First-principles data

At the rev-vdW-DF2 level, the (001) surface of AgCuAu2Sn2 (Immm) (6.8 Å film) shows an E_surf of 0.73 J/m2.

At the r2SCAN level, an Al substitutional on Ga in GaZnAu6Ba2 (R-3m) (1 in every 4 substituted) shows a density of states N(E) averaged over approximately EF ± 0.4 eV of 0.395 states/eV per atom.

According to HSE12s, AlRu6Ti5 (Immm) has a density of states N(E) averaged over approximately EF ± 0.4 eV of 0.235 states/eV per atom.

At the HSE06 level, a (110) surface slab of PtRuP (approximately 8 Å thick, with Ni on the outermost Pt sites) shows a computed band-gap energy of 0.00 eV.

According to r2SCAN, a Mn substitutional on Ir in NiAs-type SnIr (Mn doping level: 8.33%) has a density of states N(E) averaged over approximately EF ± 0.4 eV of 0.430 states/eV per atom, a spin polarisation in the vicinity of the Fermi level of -8.12 %, a net spin magnetic moment per cell of 3.89 Bohr magnetons and a largest atomic spin magnetic moment of 4.017 Bohr magnetons.

According to HSE06, the (100) surface of AlGaIn2Te4 (I-42m) (thickness t = 12.4 Å) has an E_surf of 0.13 J/m2.

According to HSE06, a neutral As-site vacancy (5-fold site) in Pd4La2As3Te (P-4m2) (periodic cell with 30 atoms) has a density of states N(E) averaged over approximately EF ± 0.4 eV of 0.386 states/eV per atom.

According to LDA, a neutral Ga-site vacancy (site 2 of 2) in Ga2BaSiSe6 (P1) (periodic cell with 30 atoms) has a net spin magnetic moment per cell of 0.986 Bohr magnetons and a largest atomic spin magnetic moment of 0.273 Bohr magnetons.

According to PET-MAD-S 1.6 (machine-learned potential), a neutral interstitial H atom in Cd3Pb4S7 (Cm) (42-atom supercell, elemental reference states) has an E_f of 1.02 eV.

At the PBEsol level, the (110) surface of chalcopyrite ZnGeN2 (thickness t = 4.8 Å) shows an E_surf of 1.90 J/m2.

At the r2SCAN level, a vanadium substitutional on W in WCaO4 (C2/c) (1 in every 4 substituted) (remark: doubtful) shows a ΔE_sub of 1.89 eV.

At the HSE06 level, the (10-10) surface of 2H-AlCuO2 (thickness t = 12.3 Å) shows a computed band-gap energy of 2.87 eV.